Relaxed structures from a DFT study of atomic H adsorbed on Al/Co-terminated CoAl(110) precovered with 6.6 Cl per nm²

They can include metastable forms and reference structures, such as a clean host or a free molecule. Learned potentials proposed many of the starting structures, and made any amorphous part.

A slab (Al32Cl6Co32H), relaxed in rev-vdW-DF2 with the first 32 atoms held:
71
Lattice="9.8332 0 0 -3.2777 9.2708 0 0 0 22.5" pbc="T T F"
Al 0 0 6
Co 2.458 0 6
Al 4.917 0 6
Co 7.375 0 6
Co -0.819 2.318 6
Al 1.639 2.318 6
Co 4.097 2.318 6
Al 6.555 2.318 6
Al -1.639 4.635 6
Co 0.819 4.635 6
Al 3.278 4.635 6
Co 5.736 4.635 6
Co -2.458 6.953 6
Al 0 6.953 6
Co 2.458 6.953 6
Al 4.917 6.953 6
Co 0.819 1.159 8.007
Al 3.278 1.159 8.007
Co 5.736 1.159 8.007
Al 8.194 1.159 8.007
Al 0 3.477 8.007
Co 2.458 3.477 8.007
Al 4.917 3.477 8.007
Co 7.375 3.477 8.007
Co -0.819 5.794 8.007
Al 1.639 5.794 8.007
Co 4.097 5.794 8.007
Al 6.555 5.794 8.007
Al -1.639 8.112 8.007
Co 0.819 8.112 8.007
Al 3.278 8.112 8.007
Co 5.736 8.112 8.007
Co 2.46 0 9.991
Al 4.923 0.003 9.963
Co 7.39 0.002 9.995
Al 1.628 2.311 10.026
Co 4.091 2.321 10.023
Al 6.546 2.313 10.021
Co 9.011 2.313 10.033
Al -1.621 4.621 10.016
Co 0.826 4.626 10.038
Al 3.288 4.635 10.044
Co 5.733 4.631 10.042
Co -2.445 6.949 10.009
Co 2.475 6.946 10.011
Al 4.935 6.944 9.999
Al 0.021 6.95 9.996
Al 6.558 9.256 9.977
Co 0.855 0.983 11.918
Co 5.771 1.017 11.925
Co -0.678 5.756 11.926
Co 0.95 8.123 11.876
Co 2.53 3.385 11.966
Co 7.447 3.389 11.955
Al 6.697 5.723 12.037
Co 4.234 5.777 12.007
Al 3.38 8.065 12.018
Co 5.846 8.07 11.962
Al 3.25 1.141 12.064
Al 8.166 1.146 12.084
Al 4.947 3.426 12.15
Al 1.707 5.783 12.105
Al -1.516 8.037 12.073
Al 0.026 3.442 12.165
H 5.405 6.73 12.834
Cl 4.553 0.252 13.811
Cl 9.471 0.254 13.825
Cl 1.453 3.429 14.027
Cl 6.439 3.722 14.008
Cl 3.092 6.337 13.992
Cl -1.307 6.609 13.985

A slab (Al32Cl6Co32H), relaxed in rev-vdW-DF2 with the first 32 atoms held:
71
Lattice="9.8332 0 0 -3.2777 9.2708 0 0 0 22.5" pbc="T T F"
Al 0 0 6
Co 2.458 0 6
Al 4.917 0 6
Co 7.375 0 6
Co -0.819 2.318 6
Al 1.639 2.318 6
Co 4.097 2.318 6
Al 6.555 2.318 6
Al -1.639 4.635 6
Co 0.819 4.635 6
Al 3.278 4.635 6
Co 5.736 4.635 6
Co -2.458 6.953 6
Al 0 6.953 6
Co 2.458 6.953 6
Al 4.917 6.953 6
Co 0.819 1.159 8.007
Al 3.278 1.159 8.007
Co 5.736 1.159 8.007
Al 8.194 1.159 8.007
Al 0 3.477 8.007
Co 2.458 3.477 8.007
Al 4.917 3.477 8.007
Co 7.375 3.477 8.007
Co -0.819 5.794 8.007
Al 1.639 5.794 8.007
Co 4.097 5.794 8.007
Al 6.555 5.794 8.007
Al -1.639 8.112 8.007
Co 0.819 8.112 8.007
Al 3.278 8.112 8.007
Co 5.736 8.112 8.007
Al 0.005 0.004 10.004
Co 7.377 0.003 10.025
Co -0.809 2.313 9.986
Al 1.644 2.32 9.96
Co 4.103 2.323 10.013
Al 6.553 2.299 9.983
Co 0.817 4.64 10.015
Al 3.285 4.624 10.03
Al -1.63 4.652 9.993
Co 2.464 6.937 10.036
Al 4.926 6.943 10.04
Al 0.003 6.951 10.012
Co 7.367 6.955 10.039
Co -0.819 9.267 10.003
Al 1.648 9.258 9.999
Co 5.757 4.619 10.056
Co 5.834 1.107 11.911
Co 0.935 1.181 11.873
Co 2.487 3.333 11.912
Co 7.422 3.424 11.865
Co -0.747 5.733 11.943
Co 0.93 8.034 11.914
Co 5.855 8.106 11.945
Al 3.379 1.078 12.042
Co 4.187 5.687 11.978
Al 8.247 1.151 12.119
Al -0.031 3.486 12.055
Al 1.68 5.736 12.137
Al -1.581 8.11 12.094
Al 3.343 8.071 12.102
Al 4.926 3.423 12.173
Al 6.585 5.794 12.191
H 8.166 2.872 13.123
Cl 1.235 2.541 13.79
Cl -0.033 8.693 13.912
Cl 5.347 2.01 14.006
Cl -1.781 5.841 14.027
Cl 3.174 6.086 14.006
Cl 5.268 8.993 14.002

A slab (Al32Cl6Co32H), relaxed in rev-vdW-DF2 with the first 32 atoms held:
71
Lattice="9.8332 0 0 -3.2777 9.2708 0 0 0 22.5" pbc="T T F"
Al 0 0 6
Co 2.458 0 6
Al 4.917 0 6
Co 7.375 0 6
Co -0.819 2.318 6
Al 1.639 2.318 6
Co 4.097 2.318 6
Al 6.555 2.318 6
Al -1.639 4.635 6
Co 0.819 4.635 6
Al 3.278 4.635 6
Co 5.736 4.635 6
Co -2.458 6.953 6
Al 0 6.953 6
Co 2.458 6.953 6
Al 4.917 6.953 6
Co 0.819 1.159 8.007
Al 3.278 1.159 8.007
Co 5.736 1.159 8.007
Al 8.194 1.159 8.007
Al 0 3.477 8.007
Co 2.458 3.477 8.007
Al 4.917 3.477 8.007
Co 7.375 3.477 8.007
Co -0.819 5.794 8.007
Al 1.639 5.794 8.007
Co 4.097 5.794 8.007
Al 6.555 5.794 8.007
Al -1.639 8.112 8.007
Co 0.819 8.112 8.007
Al 3.278 8.112 8.007
Co 5.736 8.112 8.007
Al 4.914 -0.001 9.961
Al 1.626 2.321 10.001
Co 4.083 2.326 10.008
Al 6.54 2.319 9.994
Co 9.002 2.313 10.005
Co 0.82 4.649 10.029
Al 8.19 4.635 10.022
Al 3.273 4.651 10.042
Co 5.732 4.654 10.036
Co -2.457 6.951 10.048
Al 0.01 6.954 10.029
Co 2.468 6.955 10.046
Al 4.927 6.954 10.021
Co -0.816 9.264 9.994
Co 4.107 9.262 9.996
Al 6.556 9.255 9.967
Co 0.694 1.137 11.87
Co 5.62 1.158 11.872
Co 2.352 3.498 11.947
Co 7.264 3.478 11.937
Co 0.83 8.239 11.93
Co -0.795 5.748 11.977
Al 3.332 8.133 12.031
Co 5.741 8.204 11.989
Al 3.18 1.195 12.056
Al 8.097 1.19 12.064
Al -0.051 3.454 12.08
Al 4.871 3.467 12.088
Co 4.134 5.794 12.056
Al 6.571 5.798 12.147
Al -1.548 8.093 12.071
Al 1.585 5.86 12.173
H 5.149 6.915 12.847
Cl -2.858 9.126 13.792
Cl 2.03 9.068 13.777
Cl 3.049 2.556 13.979
Cl 7.967 2.603 13.977
Cl -1.789 5.988 14.034
Cl 2.948 5.86 14.071

A slab (Al32Cl6Co32H), relaxed in rev-vdW-DF2 with the first 32 atoms held:
71
Lattice="9.8332 0 0 -3.2777 9.2708 0 0 0 22.5" pbc="T T F"
Al 0 0 6
Co 2.458 0 6
Al 4.917 0 6
Co 7.375 0 6
Co -0.819 2.318 6
Al 1.639 2.318 6
Co 4.097 2.318 6
Al 6.555 2.318 6
Al -1.639 4.635 6
Co 0.819 4.635 6
Al 3.278 4.635 6
Co 5.736 4.635 6
Co -2.458 6.953 6
Al 0 6.953 6
Co 2.458 6.953 6
Al 4.917 6.953 6
Co 0.819 1.159 8.007
Al 3.278 1.159 8.007
Co 5.736 1.159 8.007
Al 8.194 1.159 8.007
Al 0 3.477 8.007
Co 2.458 3.477 8.007
Al 4.917 3.477 8.007
Co 7.375 3.477 8.007
Co -0.819 5.794 8.007
Al 1.639 5.794 8.007
Co 4.097 5.794 8.007
Al 6.555 5.794 8.007
Al -1.639 8.112 8.007
Co 0.819 8.112 8.007
Al 3.278 8.112 8.007
Co 5.736 8.112 8.007
Al 0.001 0.002 9.992
Al 4.924 -0.001 9.994
Co 7.369 0.016 10.012
Al 1.625 2.306 10.025
Co 4.079 2.324 10.042
Al 6.538 2.318 9.983
Co 9.007 2.321 10.02
Co 0.808 4.634 10.03
Al 3.281 4.624 10.017
Co 5.742 4.638 10.015
Al -1.635 4.65 9.976
Al 0.011 6.948 9.99
Co 2.49 6.936 10.029
Co 7.359 6.948 10.046
Al 4.934 6.959 10.01
Co -0.806 9.261 10.007
Co 5.8 1.11 11.91
Co 2.493 3.407 11.937
Co 7.421 3.475 11.86
Co -0.729 5.738 11.887
Co 4.141 5.804 11.923
Co 0.831 8.122 11.891
Co 5.805 8.139 11.925
Co 0.862 1.029 11.951
Al 3.295 1.123 12.131
Al 8.162 1.218 12.11
Al 4.977 3.452 12.127
Al 1.689 5.77 12.113
Al -1.562 8.044 12.086
Al 3.325 8.103 12.097
Al -0.001 3.447 12.17
Al 6.611 5.729 12.242
H 6.902 3.898 13.222
Cl 9.494 0.258 13.832
Cl 1.753 7.521 13.944
Cl 4.869 1.738 13.957
Cl 1.531 3.675 14.023
Cl 4.895 5.594 14.041
Cl -1.513 6.487 13.965

A slab (Al32Cl6Co32H), relaxed in rev-vdW-DF2 with the first 32 atoms held:
71
Lattice="9.8332 0 0 -3.2777 9.2708 0 0 0 22.5" pbc="T T F"
Al 0 0 6
Co 2.458 0 6
Al 4.917 0 6
Co 7.375 0 6
Co -0.819 2.318 6
Al 1.639 2.318 6
Co 4.097 2.318 6
Al 6.555 2.318 6
Al -1.639 4.635 6
Co 0.819 4.635 6
Al 3.278 4.635 6
Co 5.736 4.635 6
Co -2.458 6.953 6
Al 0 6.953 6
Co 2.458 6.953 6
Al 4.917 6.953 6
Co 0.819 1.159 8.007
Al 3.278 1.159 8.007
Co 5.736 1.159 8.007
Al 8.194 1.159 8.007
Al 0 3.477 8.007
Co 2.458 3.477 8.007
Al 4.917 3.477 8.007
Co 7.375 3.477 8.007
Co -0.819 5.794 8.007
Al 1.639 5.794 8.007
Co 4.097 5.794 8.007
Al 6.555 5.794 8.007
Al -1.639 8.112 8.007
Co 0.819 8.112 8.007
Al 3.278 8.112 8.007
Co 5.736 8.112 8.007
Al 0.013 0 10.041
Co -0.804 2.318 10.008
Al 1.658 2.318 9.997
Co 4.11 2.316 9.998
Al 6.577 2.31 10.001
Al -1.635 4.632 9.967
Co 0.823 4.637 9.993
Al 3.282 4.634 9.965
Co 5.741 4.638 9.993
Al -0.012 6.947 10.021
Co 2.449 6.948 10.016
Al 4.908 6.944 10.037
Co 7.361 6.957 10.039
Co -0.82 9.265 10.03
Al 1.647 9.262 10.022
Co 4.121 9.248 10.067
Co 0.961 1.145 11.938
Co 5.845 1.119 11.924
Co 2.602 3.473 11.88
Co 7.51 3.466 11.897
Co -0.782 5.639 11.908
Co 4.116 5.643 11.933
Co 0.884 8.032 11.958
Al 3.36 1.149 12.085
Al 8.268 1.166 12.098
Al 0.121 3.419 12.079
Al 5.04 3.41 12.051
Al 1.602 5.778 12.074
Al 6.503 5.762 12.063
Al 3.285 8.042 12.105
Co 5.82 8.043 12.054
Al -1.574 8.101 12.128
H 6.759 7.445 13.114
Cl 2.922 4.879 13.817
Cl 7.839 4.892 13.791
Cl 5.045 1.881 13.96
Cl 0.394 2.027 14
Cl -0.15 8.228 14.024
Cl 4.643 8.693 13.984
